1. BaAl₂V₂O₈ (barium aluminum vanadium oxide) [P3̄]: PBEsol+U largest spin moment on one atom 1.101 μB
2. HfZrVTe₆ (hafnium zirconium vanadium telluride) [R3]: HSE06+D3(BJ) largest spin moment on one atom 1.876 μB